crystal & space group & method & remark & net magnetization [μ_B/atom] \\
\hline
AgGeBr3 & P1 & r2SCAN+rVV10 & - & 0.0 \\
GeRu₂O₇ & No. 15 & r2SCAN+U & - & 0.0 \\
ScNbSe₄ & No. 13 & r2SCAN+rVV10 & - & 0.0 \\
BiRh3S6 & P63/m & r2SCAN+rVV10 & - & 0.0 \\
ZrGaSi2 & Pmma & r²SCAN & - & 0.0 \\
LaLuMn₄Ge₄ & No. 123 & r²SCAN & - & 0.0 \\
BiNiO₂F & No. 99 & r2SCAN+rVV10 & - & 0.0 \\
Ca₄HfAs₄ & No. 114 & r²SCAN & - & 0.0 \\
Ba2NiPdO5 & P1 & r2SCAN+U & - & 0.0 \\
MgMo2Se7 & P21 & r2SCAN+rVV10 & - & 0.0 \\
Cu₂SiO₃(SeO₃) & No. 2 & r2SCAN+rVV10 & - & 0.0 \\
tetrapalladium sulfide (Pd₄S) & No. 114 & r²SCAN & - & 0.0 \\
TiAu₈ & No. 139 & r²SCAN & - & 0.0 \\
CaAgCoF6 & C2 & r2SCAN+U & the magnetic order is undecided & 0.1 \\
ScHf₂N & No. 20 & r²SCAN & - & 0.0 \\
Sc₂W₃N₆ & No. 193 & r²SCAN & - & 0.0 \\